With GGA-PBEsol, we obtain for the Au-In compound Au3In in #221 an E_form of -0.11 eV atom⁻¹.